Q: What does r2SCAN+rVV10 give for an inhibitor layer of chlorotrimethylsilane (bound by SiMe3Cl → SiC3H9* + Cl*) on clean W(110) surface (slab cell with a surface area of 1.48 nm²) (remark: this method missed its lab check on layers' densities and losses; its electronic state is in doubt)?
A: The saturation coverage (until sites run out or further molecules gain over 0.6 eV less than the first) is 2.0 molecules per nm².

Task: estimate the ωB97M-V//r2SCAN+rVV10 result for an inhibitor layer of aniline (bound by aniline → C6H6N* + H*, opening a bond of the surface) on a-Si3N4 with 4.3 F/nm² and 4.3 NH/nm² (slab cell with a surface area of 1.16 nm²) (remark: r2SCAN+rVV10 missed its lab check on layers' densities and losses; one patch of a glass that a learned potential made; the slab has a lower form; this layer may not form).
Answer: saturation coverage (until sites run out or further molecules gain over 0.8 eV less than the first) 3.4 molecules per nm²

Q: What does rev-vdW-DF2//r2SCAN+rVV10 give for an inhibitor layer of pinacolborane (bound by HBpin → BC6H12O2* + ½ H2) on clean Cu(111) surface (slab cell with a surface area of 1.48 nm²) (remark: r2SCAN+rVV10 missed its lab check on layers' densities and losses)?
A: The saturation coverage (until sites run out or further molecules gain over 0.5 eV less than the first) is 2.7 molecules per nm².

Task: estimate the RPBE//r2SCAN+rVV10 result for an inhibitor layer of 2,2,6,6-tetramethyl-3,5-heptanedione (enol) (bound by Hthd → C11H19O2* + ½ H2) on clean Ru(0001) surface (slab cell with a surface area of 1.57 nm²) (remark: r2SCAN+rVV10 missed its lab check on layers' densities and losses).
Answer: saturation coverage (until sites run out or further molecules gain over 2.0 eV less than the first) 1.3 molecules per nm²

Q: What does ωB97M-V//r2SCAN+rVV10 give for an inhibitor layer of octylphosphonic acid (bound by OctPO3H2 + OH* → PC8H18O3* + H2O) on amorphous SiO2 surface bearing 4.1 OH groups per nm² (slab cell with a surface area of 1.45 nm²) (remark: r2SCAN+rVV10 missed its lab check on layers' densities and losses; one patch of a glass that a learned potential made; the slab has a lower form)?
A: The saturation coverage (until sites run out or further molecules gain over 0.6 eV less than the first) is 4.1 molecules per nm².

Task: estimate the HSE06-D3(BJ)//r2SCAN+rVV10 result for an inhibitor layer of aniline (bound by aniline → C6H6N* + H*) on pristine amorphous Al2O3 (slab cell with a surface area of 1.11 nm²) (remark: r2SCAN+rVV10 missed its lab check on layers' densities and losses; one patch of a glass that a learned potential made).
Answer: saturation coverage (until sites run out or further molecules gain over 0.7 eV less than the first) 2.7 molecules per nm²

Task: estimate the ωB97M-V//r2SCAN+rVV10 result for an inhibitor layer of butanal (bound by butanal + H* → C4H9O*) on silicon (100) surface, 2×1 dimer reconstruction, with one hydrogen atom on each dimer atom (slab cell with a surface area of 1.18 nm²) (remark: r2SCAN+rVV10 missed its lab check on layers' densities and losses; this layer may not form).
Answer: saturation coverage (until sites run out or further molecules gain over 0.5 eV less than the first) 6.8 molecules per nm²

Q: What does r2SCAN+rVV10 give for an inhibitor layer of butylphosphonic acid (bound by BuPO3H2 → BuPO3H2*) on TiN(111) with θ(O) = 1 at the next N sites and θ(H) = 1/3 on top of the O (slab cell with a surface area of 1.62 nm²) (remark: this method missed its lab check on layers' densities and losses)?
A: The saturation coverage (until sites run out or further molecules gain over 0.5 eV less than the first) is 4.9 molecules per nm².

Q: What does r2SCAN+rVV10 give for an inhibitor layer of butylphosphonic acid (bound by BuPO3H2 + OH* → PC4H10O3* + H2O) on amorphous TiO2 surface bearing 4.1 OH groups per nm² (slab cell with a surface area of 1.46 nm²) (remark: this method missed its lab check on layers' densities and losses; one patch of a glass that a learned potential made)?
A: The saturation coverage (until sites run out or further molecules gain over 1.1 eV less than the first) is 3.4 molecules per nm².

Q: What does HSE06-D3(BJ)//r2SCAN+rVV10 give for an inhibitor layer of acetylacetone (enol) (bound by Hacac + OH* → C5H7O2* + H2O) on amorphous Ta2O5 surface bearing 4.7 OH groups per nm² (slab cell with a surface area of 1.27 nm²) (remark: r2SCAN+rVV10 missed its lab check on layers' densities and losses; one patch of a glass that a learned potential made; the slab has a lower form)?
A: The saturation coverage (until sites run out or further molecules gain over 1.0 eV less than the first) is 3.1 molecules per nm².

Task: estimate the optB88-vdW//r2SCAN+rVV10 result for an inhibitor layer of ethanol (bound by EtOH + OH* → C2H5O* + H2O) on Cu2O(100) with 5.6 bridging OH per nm² (a model of copper's native oxide) (1.43 nm² cell) (remark: r2SCAN+rVV10 missed its lab check on layers' densities and losses).
Answer: saturation coverage (until sites run out or further molecules gain over 0.5 eV less than the first) 5.6 molecules per nm²

Task: estimate the rev-vdW-DF2//r2SCAN+rVV10 result for an inhibitor layer of hexamethyldisilazane (bound by SiMe3(NHSiMe3) + H* → SiC3H9* + SiC3H11N) on amorphous HfO2 with 6.7 OH per nm² (1.19 nm² cell) (remark: r2SCAN+rVV10 missed its lab check on layers' densities and losses; one patch of a glass that a learned potential made; this layer may not form).
Answer: saturation coverage (until sites run out or further molecules gain over 0.5 eV less than the first) 2.5 molecules per nm²

Task: estimate the optB88-vdW//r2SCAN+rVV10 result for an inhibitor layer of aniline (bound by aniline → C6H6N* + H*) on clean (010) surface of orthorhombic NiSi (Pnma, b < a and b < c) (slab cell with a surface area of 1.13 nm²) (remark: r2SCAN+rVV10 missed its lab check on layers' densities and losses; the slab has a lower form).
Answer: saturation coverage (until sites run out or further molecules gain over 1.0 eV less than the first) 3.5 molecules per nm²

Q: What does RPBE//r2SCAN+rVV10 give for an inhibitor layer of 1-hexyne (bound by BuCCH → C6H9* + ½ H2) on clean Mo(110) surface (slab cell with a surface area of 1.54 nm²) (remark: r2SCAN+rVV10 missed its lab check on layers' densities and losses)?
A: The saturation coverage (until sites run out or further molecules gain over 2.0 eV less than the first) is 4.6 molecules per nm².

Task: estimate the RPBE//r2SCAN+rVV10 result for an inhibitor layer of acetylacetone (enol) (bound by Hacac → C5H7O2* + H*) on clean (001) surface of C54-type TiSi2 (slab cell with a surface area of 1.57 nm²) (remark: r2SCAN+rVV10 missed its lab check on layers' densities and losses; the slab has a lower form).
Answer: saturation coverage (until sites run out or further molecules gain over 1.7 eV less than the first) 2.6 molecules per nm²

Task: estimate the rev-vdW-DF2//r2SCAN+rVV10 result for an inhibitor layer of 3-hexyne (bound by hexyne + H* → C6H11*) on a-MoO3 with 4.1 OH/nm² (Mo native oxide model) (slab cell with a surface area of 1.46 nm²) (remark: r2SCAN+rVV10 missed its lab check on layers' densities and losses; one patch of a glass that a learned potential made).
Answer: saturation coverage (until sites run out or further molecules gain over 0.6 eV less than the first) 2.7 molecules per nm²

Q: What does r2SCAN+rVV10 give for an inhibitor layer of butanethiol (bound by BuSH → C4H9S* + H*) on bare CoSi2(111), ending in a Si-Co-Si trilayer (1.10 nm² cell) (remark: this method missed its lab check on layers' densities and losses)?
A: The saturation coverage (until sites run out or further molecules gain over 1.1 eV less than the first) is 3.6 molecules per nm².

Task: estimate the optB88-vdW//r2SCAN+rVV10 result for an inhibitor layer of acetylacetone (enol) (bound by Hacac + OH* → C5H7O2* + H2O) on hydroxylated m-ZrO2(-111), bridging OH coverage 4.5 nm⁻² (slab cell with a surface area of 1.33 nm²) (remark: r2SCAN+rVV10 missed its lab check on layers' densities and losses).
Answer: saturation coverage (until sites run out or further molecules gain over 1.0 eV less than the first) 3.0 molecules per nm²

Task: estimate the rev-vdW-DF2//r2SCAN+rVV10 result for an inhibitor layer of (dimethylamino)trimethylsilane (bound by SiMe3(NMe2) + H* → SiC3H9* + C2H7N) on germanium (100) surface, 2×1 dimer reconstruction, with one hydrogen atom on each dimer atom (slab cell with a surface area of 1.28 nm²) (remark: r2SCAN+rVV10 missed its lab check on layers' densities and losses; the full layer is unfavourable at 200 °C and 100 Pa; this layer may not form).
Answer: saturation coverage (until sites run out or further molecules gain over 0.5 eV less than the first) 2.3 molecules per nm²

Q: What does r2SCAN+rVV10 give for an inhibitor layer of ethanol (bound by EtOH + OH* → C2H5O* + H2O) on amorphous WO3 with 4.1 OH/nm² (model of the native oxide on W) (slab cell with a surface area of 1.46 nm²) (remark: this method missed its lab check on layers' densities and losses; another form might fill its gaps; one patch of a glass that a learned potential made; this layer may not form)?
A: The saturation coverage (until sites run out or further molecules gain over 0.5 eV less than the first) is 3.4 molecules per nm².